DFT results

crystal; space group; case; theory; remark; result
two-layer pseudowollastonite (CaSiO3); C2/c; V substituting for Si (site 1 of 2), 1 in 6; hybrid DFT (HSE06); -; "lattice constant a 11.93 Å; lattice constant b 6.933 Å; lattice constant c 10.55 Å; mean distance from the doped site to its 4 nearest neighbours 1.771 Å; change in volume per atom 1.720 %"
3R-silver indium oxide; -; Te substitutional on In, site fraction 1/7; DFT (r2SCAN); -; "lattice constant a 3.308 Å; lattice constant c 19.19 Å; mean distance from the doped site to its 6 nearest neighbours 2.188 Å; change in volume per atom 2.743 %"
Ni8Au; I4/mmm; Pd substitutional on Ni (next to 2 Au and 10 Ni), x_Pd = 12.5%; PBEsol+SOC; -; "density of states within about 0.4 eV of the Fermi level 1.515 states/eV per atom; net spin moment of the cell 4.62 μB; largest spin moment on one atom 0.653 μB; largest orbital moment on one atom, in size 0.057 μB"
Rb2P2MnS6; P2_1/c; (010) slab, slab thickness = 6.1 Å; hybrid DFT (HSE06); -; electron affinity 1.75 eV
ScGeBiTe4; R3m; -; SCAN; -; electron effective mass 0.29 m_e
rock-salt InN; Fm-3m; neutral F interstitial, 32-atom cell, from the pure elements; r2SCAN+rVV10; -; formation energy 1.77 eV
Ru2CoAl3; P-3m1; (11-20) surface, 10.4 Å film; DFT-PBEsol; -; magnetic moment 0.08 μB/atom
Pd2AuSi4; R-3m; -; DFT-PBEsol; -; formation energy -0.27 eV/atom
TaTi2SnSe8; P3m1; Bi substitutional on Ti (site 2 of 2), x_Bi = 16.7%; HSE06+D3(BJ); -; density of states within about 0.4 eV of the Fermi level 0.207 states/eV per atom
MnCo3; P-6m2; -; hybrid DFT (HSE06); -; computed band gap 0.00 eV
YInSn; P3m1; (11-20) slab, slab thickness = 6.9 Å; DFT-PBEsol; -; density of states within about 0.2 eV of the Fermi level 0.701 states/eV per atom
In6Ga12As3BiSb14; P31m; -; DFT (LDA); -; computed gap between filled and empty levels 0.000 eV
La6IrSn2; P-62m; (10-10) slab, slab thickness = 14.7 Å; hybrid DFT (HSE06); -; work function 2.44 eV
Ga5Al2N5P2; Cm; -; DFT (r2SCAN); -; formation energy -0.65 eV/atom
Rb2RuCl4Br2; I4/mmm; -; DFT-PBEsol; -; volume 27.8 Å³/atom
Ge3Si3N8; P-6; neutral Si interstitial, 28-atom cell, from the pure elements; hybrid DFT (HSE06); doubtful: it includes the strain energy of another functional's geometry; formation energy 3.34 eV
CaNb2O6 (calcium metaniobate); C2/m; (010) slab, slab thickness = 3.8 Å; r2SCAN+D3(BJ)-ATM; -; computed smallest direct gap 3.836 eV
Mo2NiAl9; P1; -; DFT-PBEsol; -; density of states within about 0.4 eV of the Fermi level 0.466 states/eV per atom
MgTiPdIn; P4mm; -; optB88-vdW; -; density of states within about 0.4 eV of the Fermi level 0.812 states/eV per atom
TiMnCoGe; F-43m; neutral Co-on-Ge antisite defect, 32-atom supercell, referenced to the pure elements; DFT-PBEsol; doubtful; formation energy 1.80 eV
RhBiS2; R-3m; neutral S-on-Rh antisite defect, 28 atoms/cell; DFT (r2SCAN); -; "mean outward shift of the defect site's first shell of neighbours 0.050 Å; largest shift of a host atom 0.071 Å"
MgPt2Al; I4/mmm; In substitutional on Mg, site fraction 1/8; TASK; -; density of states within about 0.4 eV of the Fermi level 0.293 states/eV per atom
Sc6IrAg5; Immm; -; HISS; -; density of states within about 0.4 eV of the Fermi level 0.517 states/eV per atom
Ba2SrSn2Sb4; C2/m; Si substituting for Sb (7-fold site), 1 in 16; DFT (r2SCAN); -; "lattice constant a 16.82 Å; lattice constant b 5.226 Å; lattice constant c 7.677 Å; mean distance from the doped site to its 7 nearest neighbours 3.199 Å; change in volume per atom -1.404 %"